Task: estimate the DFT-PBEsol result for the Σ5 (210)[001] symmetric tilt GB in CsCl-type RuAl with Co on Al sites (solute coverage 0.84 atoms/nm²) (remark: the functionals differ on the solute's moment).
Answer: magnetic moment of the Co solute 1.26 μB